DFT-r2SCAN predicts that rock-salt calcium oxide in Fm$\bar{3}$m (biaxially strained by -3.6% in the (110) plane, cell otherwise fixed) has a harmonic average of the effective mass of holes over crystal directions of 0.869 m0, a strain energy per atom of 35.09 meV atom⁻¹ and an average in-plane stress (σ$_{xx}$ + σ$_{yy}$)/2 (tensile > 0) of -12.30 GPa.

DFT (LDA) gives Zr$_{2}$PtS$_{3}$Se$_{3}$ in R3 a harmonic average of the effective mass of holes over crystal directions of 0.375 m0 and a median optical transition energy E$_{med}$ of 2.372 eV.

DFT-r2SCAN predicts that PbMg$_{2}$Se$_{2}$Te in Cmc2$_{1}$ has a harmonic average of the effective mass of holes over crystal directions of 1.253 m0.

DFT-PBEsol predicts that Zr2N2O in I4/mmm (remark: doubtful) has a harmonic average of the effective mass of holes over crystal directions of 0.656 m0.